Crystal, Space group, Case, Method, Remark, Result
In2SbP, P-4m2, -, r2SCAN+D3(BJ), -, formation energy from the elements -0.2 eV per atom
PtCu2Al, "P4/mmm, no. 123", -, optB88-vdW, -, density of states N(E) averaged over approximately EF ± 0.4 eV 0.349 states/eV per atom
Al2Ge4O11, P-1, -, PBEsol, -, mh* (harmonic average over directions) 3.075 m_e
KRhSe2, "R3m, no. 160", +1.5% (0001) biaxial strain, TASK, -, computed minimum direct band gap 1.522 eV
ZnHfO3, "R3c, no. 161", -, SG4, -, me* 0.39 m_e
In4N2PAs, "Pm, no. 6", -, WC, -, density of states N(E) averaged over approximately EF ± 0.2 eV 0.157 states/eV per atom
LuInSi2O7, "C2, no. 5", -, r²SCAN, -, ε(0) 9
SrScGa2, "Amm2, no. 38", -, PBEsol, -, calculated density 4.691 g/cm³; mean nearest-neighbour (NN) spacing 2.809 Å; Sc-site bond length averaged over the 6 nearest neighbours 2.874 Å
CdSbO2I, "P21/m, no. 11", -, AM05, -, mean atomic volume 21 Å^3/atom
Hf2N2Se, Immm, -, LDA, -, formation energy from the elements -1.8 eV per atom
Ba2SnTe3, "P-3m1, no. 164", -, PET-OMat-S (machine-learned potential), -, mean atomic volume 41 Å^3/atom
Al8P5Sb3, Pm, +2.25% biaxial strain in the (010) plane, HSE06, without LO-TO splitting, maximum zone-center phonon frequency (no LO-TO splitting) 436 cm^-1